Calculated properties

Cd4HgSeTe4 (R3m, No. 160), +0.75% biaxial strain in the (0001) plane by Stillinger-Weber (force field) -> minimum optical phonon frequency ω_min at the Γ point (imaginary modes negative) 28.28 cm⁻¹
Nb2Li2Se3S (P3m1, No. 156), +1.5% uniaxial strain along [11-20] by DFT-HSE06 -> minimum optical phonon frequency ω_min at the Γ point (imaginary modes negative) 47.26 cm⁻¹
NbPt2 (Immm) by optB88-vdW -> minimum optical phonon frequency ω_min at the Γ point (imaginary modes negative) 99.66 cm⁻¹
In3BP3Sb (Amm2, No. 38) by DFT-HSE06 -> minimum optical phonon frequency ω_min at the Γ point (imaginary modes negative) 56.73 cm⁻¹
rhombohedral sulfur (R-3, No. 148), at 0.5 GPa by rVV10 -> minimum optical phonon frequency ω_min at the Γ point (imaginary modes negative) 103.8 cm⁻¹
ZnSb2 (I4122, No. 98), on the lattice of CdSb2 by DFT-r2SCAN -> minimum optical phonon frequency ω_min at the Γ point (imaginary modes negative) 39.58 cm⁻¹
1T-tantalum diselenide (P-3m1, No. 164), -0.8% uniaxial strain along [11-20] by rev-vdW-DF2 -> minimum optical phonon frequency ω_min at the Γ point (imaginary modes negative) 150.0 cm⁻¹
Zn2CdMgTe4 (P3m1, No. 156) by DFT-r2SCAN -> minimum optical phonon frequency ω_min at the Γ point (imaginary modes negative) 27.50 cm⁻¹, Tr(κL)/3 at room temperature 5.653 W/(m·K), 300 K lattice thermal conductivity (LTC) transverse to the c axis 6.265 W/(m·K), lattice thermal conductivity in the c direction at room temperature 4.429 W/(m·K), κl,avg (300 K, no isotope scattering) 5.828 W/(m·K)
TaWAl2 (Pm) by PET-OMat-S (machine-learned potential) -> minimum optical phonon frequency ω_min at the Γ point (imaginary modes negative) 120.8 cm⁻¹
NiRh2Zr (P4/mmm, No. 123) by GAM -> minimum optical phonon frequency ω_min at the Γ point (imaginary modes negative) 160.9 cm⁻¹
LaSF (lanthanum fluorosulfide) (R-3m, No. 166) by DFT-PBEsol -> minimum optical phonon frequency ω_min at the Γ point (imaginary modes negative) 34.61 cm⁻¹, average electronic part of the relative permittivity 4.839, mean long-wavelength refractive index 2.200, double refraction (ne − no) 0.038; vs measured: LaSF (P4/nmm): refractive index = 2.06 (at 589 nm, middle principal value)
ThSi2-type YSi2 (I41/amd), -1.5% biaxial strain in the (110) plane by DFT-HSE06 -> minimum optical phonon frequency ω_min at the Γ point (imaginary modes negative) 106.6 cm⁻¹
Mg2SrH6 (P-31m, No. 162), -0.75% biaxial strain in the (11-20) plane by PET-MAD-S 1.6 (machine-learned potential) -> minimum optical phonon frequency ω_min at the Γ point (imaginary modes negative) 80.56 cm⁻¹
AlMn3Cr2 (P4/mmm, No. 123), at 5 GPa by PET-OMat-S (machine-learned potential) -> minimum optical phonon frequency ω_min at the Γ point (imaginary modes negative) 141.1 cm⁻¹
TaScBa2O6 (Fm-3m, No. 225), on the lattice of Ba2FeTaO6 by DFT-HSE06 -> minimum optical phonon frequency ω_min at the Γ point (imaginary modes negative) 100.9 cm⁻¹
Zr6Ta3Ir2Rh (Cmmm), +2.25% biaxial strain in the (100) plane, other dimensions held by DFT-PBEsol -> minimum optical phonon frequency ω_min at the Γ point (imaginary modes negative) 20.90 cm⁻¹